{"compound": "HfMoSb4", "space_group": "Cm", "method": "r²SCAN", "NN Mo–Sb separation [Å]": 2.80, "closest Sb–Sb contact distance [Å]": 2.83, "NN Hf–Sb separation [Å]": 2.94}
{"compound": "Ca3ScAl8", "space_group": "R3m", "method": "r²SCAN", "closest Al–Al contact distance [Å]": 2.74, "NN Ca–Al separation [Å]": 3.20, "NN Sc–Al separation [Å]": 3.20}
{"compound": "SnAs2O7", "space_group": "P2_1/c", "method": "r²SCAN", "NN As–O separation [Å]": 1.66, "NN Sn–O separation [Å]": 2.03}
{"compound": "Sr2Cu3AuAs4", "space_group": "P-4m2", "method": "r²SCAN", "NN Cu–As separation [Å]": 2.43, "NN Au–As separation [Å]": 2.62, "NN Sr–As separation [Å]": 3.29}
{"compound": "SrSi", "space_group": "Cmcm", "method": "r²SCAN", "closest Si–Si contact distance [Å]": 2.43, "NN Sr–Si separation [Å]": 3.27}
{"compound": "Sr8As3PBr4", "space_group": "R-3m", "method": "r2SCAN+rVV10", "NN Sr–P separation [Å]": 3.01, "NN Sr–As separation [Å]": 3.04, "NN Sr–Br separation [Å]": 3.33}
{"compound": "Y3ZnGa3Sn2", "space_group": "P-62m", "method": "r²SCAN", "NN Zn–Ga separation [Å]": 2.74, "NN Y–Zn separation [Å]": 2.81, "NN Ga–Sn separation [Å]": 2.89}
{"compound": "MgIrPdZn", "space_group": "F-43m", "method": "r²SCAN", "NN Mg–Ir separation [Å]": 2.65, "NN Pd–Zn separation [Å]": 2.65}